We ran r2SCAN+rVV10 on P-3m1 HfS₂ doped with 3.1×10^20 cm^-3 V on Hf sites (2.08% substitution) (layered bulk, q = 0 dopants in a periodic supercell, cell fixed at the host r2SCAN+rVV10 lattice, dopant site -3m) (remark: not checked against measurements) and found that its mean nearest-neighbor distance of V is 2.431 Å, its displacement of V from the lattice site is 0.00 Å, its magnetic moment per dopant is 1 μB and its mean nearest-neighbor distance of the replaced atom in the undoped host is 2.539 Å.
When the reaction O-H* + FeCp2 → O-Fe(C5H5)* + CpH (first ligand exchange) on hydroxylated monoclinic HfO₂(1̄11) with 2.3 terminal and 2.3 bridging OH/nm² (A = 1.31 nm² per surface cell) is calculated with r2SCAN+rVV10 (remark: this method missed its lab check on barriers; a spin crossing wasn't calculated; its electronic state is in doubt; the path was followed in a higher electronic state), the activation barrier (from the adsorbed state) is 2.09 eV, the transition-state energy (relative to the separated reactants) is 1.23 eV, the reverse barrier (from the adsorbed products) is 0.57 eV and the overall barrier (largest rise from any state to a later one, desorption included) is 2.09 eV.
When a Ni substitutional on La in hexagonal lanthanum sesquioxide in P3̄m1 (N↑ − N↓ equivalent to 5 μB at q = +2 and 4 μB at q = +1) is calculated with DFT-HSE06 (remark: the same atoms are lower as another defect; the spin is unsure; the host also self-traps holes; such energies were too low in their lab check), the vertical photoionization energy (hole release from charge +2) is 1.90 eV.
When CF₂ adsorbed on GaN(101̄0) carrying a single NH₂ on every top-layer Ga and a single H on every top-layer N (coverage 1.01 per nm², reacted: CH2NF2 (with NH2 from the surface, on Ga)) is calculated with r2SCAN+rVV10 (remark: not checked against measurements; other products may be lower), the reactive adsorption energy from the gas (negative if exothermic) is -2.35 eV.
We ran r2SCAN+rVV10 on the band of the rock of CH3 bonded to C (mixed with the rock of CH2 bonded to two C; twist of CH2 bonded to two C; one mode per cell) at the reacting site after the step Si-H* + Ru(EtCp)(dmpd) → Si-Ru(EtCp)* + Hdmpd (dmpd = 2,4-dimethylpentadienyl) on H/Si(100)-(2×1) at 1 ML coverage (one H on each dimerized Si) (in-plane cell area of 1.2 nm²) (remark: the product may have lower forms) and found that its harmonic wavenumber is 1088 cm-1.
When Zr-doped Zn₂SnO₄ (P₄₁₂₂), 12.5% Zr_Zn, 3.1×10²¹ cm⁻³ (neutral dopants periodically arranged on sites of symmetry 1 with 4-fold oxygen coordination, undoped lattice constants from r2SCAN, SOC omitted) is calculated with HSE06 on r2SCAN geometries (remark: not checked against measurements; the host is distorted throughout the cell; another form is close in energy, and other methods may prefer it), the shift of the valence band edge on doping (aligned at the host's cores) is -0.057 eV, the spectral weight kept by the valence band edge is 71 % and the share of the valence band edge on Zr is 0.1 %.
We ran DFT-HSE06 on a N3≡Si• dangling bond near the Si₃N₄/GaN(11̄00) interface (at a depth of 5.0 Å in amorphous Si₃N₄ from interface 2) (remark: one site in one model; one charge is only metastable; this method missed its lab check; includes rebonding) and found that its vertical level above valence band of GaN (charge 0 to +1) is 1.98 eV, its relaxation energy after the vertical transition (charge 0 to +1) is 1.61 eV and its mass-weighted displacement ΔQ between the charge states (+1/0) is 7.3 amu^½ Å.
We ran r2SCAN+rVV10 on the band of the antisymmetric deformation of CH3 bonded to C (3 modes per cell) at the reacting site before the step O-H* + (O)2Hf(NEtMe)2* → (O)3Hf(NEtMe)* + HNEtMe (earlier: Hf(NEtMe)4 binds at O-H and loses NEtMe as HNEtMe, then the grafted group loses NEtMe as HNEtMe to another O-H) on amorphous SiO₂ surface carrying 4.1 × 10¹⁴ OH/cm² (in-plane cell area of 1.5 nm²) (remark: one small patch, and a learned potential made the glass) and found that its share of the named motion in the band is 71 %.
We ran r2SCAN+rVV10//rev-vdW-DF2 on CH₃C* on Rh(100) (in-plane cell area 1.16 nm²) and found that its mean formation energy per adsorbate (10.3 per nm², against CH4(g) and H2(g)) is 1.57 eV.
We ran DFT-HSE06 on Ag on Ta's site in Ta3N5 in Cmcm (on the 8f site with 6 N neighbours at a mean 2.09 Å) and found that its distance from the Ag atom to its nearest neighbour, N (charge -4) is 2.03 Å and its displacement of the Ag atom from the lattice site (charge -4) is 0.82 Å.
We ran PBEsol ΔSCF on r2SCAN+rVV10 geometries on a surface O atom (bonded to Al, and to In of the adsorbate; accepting an H bond from N, accepting an H bond from O; level with the adsorbate-free surface's top heavy atom) beside the adsorbed product of the step O-H* + InMe3 → O-InMe2* + CH4 on AlN(101̄0) with one OH on each surface Al atom and one H on each surface N atom (θ = 1.08 nm⁻²) (remark: its lab check passed, but had no case like this; the surface is metastable, as it has a lower form; the product may have lower forms) and found that its core-level O 1s binding energy (from the vacuum level of the adsorbate-free surface, calibrated to one measured line) is 534.19 eV.
We ran r2SCAN+rVV10 on rescaled rev-vdW-DF2 geometries on a layer of chemisorbed atomic nitrogen on stepped Ir(211) (nitrogen coverage 9.6 nm⁻²) (remark: the same calculation in rev-vdW-DF2 missed its lab check on pure metals; metastable, as a structure with two adatoms bonded lies lower) and found that its mean adsorption energy per N atom (N taken from gaseous NH3 minus 3/2 H2, negative if exothermic) is 1.18 eV.
When the abstraction reaction YCl₃ + CH₃ → YCl₂ + CH₃Cl in the gas phase is calculated with PW6B95-D3(BJ)//ωB97X-D3(BJ) (remark: the same calculation in ωB97M-V missed its lab check on activation energies; the saddle lies below the separated products), the activation enthalpy at 298 K (from separated reactants, doublet path) is 116.0 kJ/mol.
We ran HSE06 on r2SCAN geometries on an O atom (bonded to 2 In and 2 Zn; 3.16 Å from the defect) at an O vacancy (charge +2; the missing O was bonded to 3 In and 1 Zn; nearest metals In at 2.0 Å, Zn at 2.3 Å, In at 2.4 Å, In at 2.7 Å and In at 3.5 Å) in amorphous indium zinc oxide with an atomic In:Zn ratio of 1:3 (remark: such values missed their lab check; a learned potential made the glass; includes a lasting rearrangement of the glass) and found that its quadrupole coupling C_Q of ¹⁷O is 2.64 MHz.
When V at an Ru site in a-Ru₄₆W₂₈N₂₆ (averaged over sites) is calculated with DFT-r2SCAN (remark: not checked against measurements; a learned potential made the glass; some hops don't start from their lowest state; some hops differ from the host atom's; only 2 sites gave a value; sites were chosen for an easy hop of the host's atom), the binding energy to a neighbouring Ru vacancy (positive if they attract) is 0.07 eV.
We ran DFT-r2SCAN on boron monoarsenide in F4̄3m ([100] compression with full transverse and shear relaxation) and found that its strain energy (at 0.8% compressive strain) is 0.7 meV/atom, its strain energy (at 2% compressive strain) is 4.5 meV/atom, its strain energy (at 4% compressive strain) is 18.0 meV/atom, its strain energy (at 6% compressive strain) is 40.5 meV/atom, its strain energy (at 8% compressive strain) is 71.7 meV/atom and its strain energy (at 10% compressive strain) is 110.9 meV/atom.